Computed values

DFT-r2SCAN predicts that Li$_4$MgS$_5$Zn$_2$ (No. 115) has an energy relative to competing phases of 24 meV per atom.
r²SCAN+rVV10 predicts that Ag$_3$NbS$_4$ (No. 218) has an energy relative to competing phases of 92 meV per atom.
r²SCAN+rVV10 predicts that FGeLiO$_2$ (No. 11) has an energy relative to competing phases of 47 meV per atom.
DFT-r2SCAN predicts that Co$_3$IrNi$_8$Sb$_{12}$ (No. 162) (remark: with spin-orbit coupling) has an energy relative to competing phases of 51 meV per atom.
r²SCAN+rVV10 predicts that Ir$_2$KSb$_2$ (No. 139) (remark: with spin-orbit coupling) has an energy relative to competing phases of 58 meV per atom.
r²SCAN+rVV10 predicts that C$_9$FSi$_9$ (No. 164) has an energy relative to competing phases of 34 meV per atom.
DFT-HSE06 gives Sr16AcBi8Sc7O48 (P-1) an energy relative to competing phases of 18 meV per atom.
r²SCAN+rVV10 predicts that LiGdHg7Zn7Se8S8 (Cm) has an energy relative to competing phases of 105 meV per atom and a cohesive energy E$_c$ of 2.84 eV atom⁻¹.
DFT-r2SCAN gives Rh15Pt8Sn5 (R-3m) an energy relative to competing phases of 35 meV per atom and a Fermi-level density of states of 0.85 per eV per atom.
DFT-r2SCAN predicts that As$_{12}$TcW$_5$ (No. 2) has an energy relative to competing phases of 36 meV per atom and a Fermi-level density of states of 0.35 per eV per atom.
r²SCAN+rVV10 gives Ga$_{15}$PbSb$_{15}$Sn (No. 160) an energy relative to competing phases of 26 meV per atom.
r²SCANh predicts that Pb7PtTi16O40 (Amm2) (remark: with spin-orbit coupling) has an energy relative to competing phases of 63 meV per atom.